Computed values

r2SCAN run on ordered HgSe0.5Te0.5 (R3m, rhombohedral), substitutional copper on the mercury site (Cu_{Hg}) (next to 1 Se and 3 Te), site fraction 1/14 finished: substitution energy = 0.18 eV
PBE run on TiSiC2 (P63mc) finished: a-axis length = 3.192 Å, unit cell dimension c = 10.73 Å
PET-OMAD-S (machine-learned potential) run on PdSe2 (Pa-3), (001) surface, 6.3 Å film finished: specific surface energy = 0.30 J m-2
PET-OMAD-S (machine-learned potential) run on LuAu2In (Fm-3m), Pb substituting for In, 1 in 8 finished: substitution energy = 0.52 eV
PBEsol run on L12 MnNi3 (Pm-3m, cubic), substitutional aluminum on the nickel site (Al_{Ni}), dopant: Al, 8.33% (remark: doubtful) finished: DOS within ~0.4 eV of EF = 0.760 states/eV per atom, near-EF spin polarization = 24.60 %
LDA run on Na3Cl2Br (I4/mmm), (110) surface, 5.7 Å film (remark: doubtful: it includes the strain energy of another functional's geometry) finished: specific surface energy = 0.26 J m-2
rVV10 run on In2SbBi (P4mm, tetragonal), 2D form, 1 ML finished: work function Φ = 4.81 eV
HSE03 run on BiSbSeTe2 (P2/m) finished: calculated band gap = 0.34 eV
PET-OMat-S (machine-learned potential) run on Al-Cu compound AlCu (P4/mmm, tetragonal), (110) facet, t_film = 4.0 Å finished: specific surface energy = 1.23 J m-2
revPBE run on Co, (111)-cut slab, thickness: approx. 10 Å finished: total magnetic moment per atom = 1.68 μB/atom
r2SCAN+D3(BJ) run on Cu2WS4 (P-42m), sheet, 4 layers finished: ionisation energy = 5.87 eV
PBE+D3(BJ) run on SnSSe (P3m1, trigonal), 2D form, N = 2 layers finished: electron affinity (EA) = 5.45 eV
RPBE run on Ir-Co-Cu-Al compound IrCoCu2Al4 (Cmm2, orthorhombic), substitutional nickel on the cobalt site (Ni_{Co}), site fraction 1/4 finished: DOS within ~0.4 eV of EF = 0.175 states/eV per atom
LAK run on rock-salt ZrN (Fm-3m, cubic), substitutional carbon on the nitrogen site (C_{N}), dopant: C, 6.25% finished: DOS within ~0.4 eV of EF = 0.310 states/eV per atom
HSE06 run on SiO2 (P6322), neutral O vacancy (site 2 of 2), 36-atom cell finished: calculated largest energy gap near the Fermi level = 6.744 eV, calculated HOMO-LUMO energy gap ΔEHL = 6.744 eV; vs experimental value: undoped SiO2 (amorphous): band gap 8.9 eV (approximate)
HSE06 run on ytterbium hydride YbH2 (Pnma, orthorhombic), (110) facet, t_film = 8.9 Å (remark: 4f levels left out) finished: calculated band gap = 3.94 eV
HSE06 run on aluminum oxide Al2O3 (Pbcn, orthorhombic), (100) facet, t_film = 7.1 Å finished: electron affinity (EA) = 1.62 eV; vs experimental value: Al2O3 (phase not stated): electron affinity 1.92 eV
PBE run on bcc Mo, substitutional tantalum atom (Ta_{Mo}), dopant: Ta, 3.12% finished: a-axis length = 3.163 Å, mean dopant–neighbour distance over the 8 closest atoms = 2.762 Å, atomic volume change ΔΩ/Ω0 = 0.492 %
GFN1-xTB (tight binding) run on Ga4P2NAs (Pm) finished: average volume per atom = 20.2 Å³ per atom
PBEsol run on lead titanium oxide PbTiO3 (Pmm2, orthorhombic), substitutional nitrogen on the oxygen site (N_{O}) (site 1 of 3), (100)-oriented, in-plane biaxial strain of +0.75%, 1 of 18 sites doped (remark: doubtful) finished: largest local spin magnetic moment μ_spin = 0.385 μB
PBE run on ordered InBr0.5I0.5 (Amm2, orthorhombic), substitutional selenium on the bromine site (Se_{Br}), site fraction 1/6 finished: a-axis length = 4.644 Å, lattice constant b = 4.850 Å, unit cell dimension c = 12.72 Å, average distance from the dopant site to its nearest neighbor = 2.785 Å, atomic volume change ΔΩ/Ω0 = -3.059 %
PBEsol run on Cu-Ni-Sn compound Cu2NiSn (Pmn2_1, orthorhombic), (100) facet, t_film = 4.3 Å finished: work function Φ = 4.59 eV
r2SCAN run on 4H(b)-TaSe2, 2D form, 1 ML finished: DOS within ~0.2 eV of EF = 0.564 states/eV per atom
PBE run on La-Al-Pb compound LaAl2Pb2 (P-3m1, trigonal), (10-11) facet, t_film = 3.6 Å finished: nearest-neighbor distance averaged over all atoms = 2.955 Å, z_max − z_min of the slab's atomic positions = 1.877 Å, shortest interatomic distance = 2.891 Å